{"formula": "Cd2S2SeZn", "sg": "#8", "xc": "r²SCAN", "lattice constant a [Å]": 7.135, "lattice constant b [Å]": 12.24, "lattice constant c [Å]": 4.098}
{"formula": "Sc4SiTe3", "sg": "I4/mmm", "case": "Sb substituting for Si, 1 in 4", "xc": "r²SCAN", "lattice constant a [Å]": 5.800, "lattice constant c [Å]": 11.74, "mean distance from the doped site to its 6 nearest neighbours [Å]": 3.011, "change in volume per atom [%]": 1.162}
{"formula": "Cu2GeMgTe4", "sg": "#121", "case": "point defect As_Te, 25% As", "xc": "r²SCAN", "lattice constant a [Å]": 6.017, "lattice constant c [Å]": 11.80, "mean distance from the doped site to its 4 nearest neighbours [Å]": 2.430, "change in volume per atom [%]": -6.192}
{"formula": "PtTa", "sg": "#51", "xc": "r²SCAN", "lattice constant a [Å]": 13.90, "lattice constant b [Å]": 2.804, "lattice constant c [Å]": 4.972}